compound, symmetry, functional, remark, hole mass (harmonic mean over directions) [m_e]
Cs2TeSe2, Cmc21, DFT-LDA, -, 1.269
Al3NO3, R-3m, GGA-PBEsol, doubtful, 1.210